DFT results

ZrN (Fm-3m), free-standing 1.13 nm thick (110) film, 7 atomic layers / RPBE on rescaled r2SCAN geometries / largest atomic magnetic moment: 0.19 μB / lowest atomic magnetic moment (negative if opposed to the largest): -0.01 μB / net sum of the atomic magnetic moments (per 14-atom cell): 0.38 μB